DFT results

BaCu2Se2 [I4/mmm], -1.5% biaxial strain in the (001) plane / r2SCAN / energy difference ΔE with respect to the unstrained lattice: 3.401 meV atom⁻¹ / mean biaxial stress (tension positive): -1.598 GPa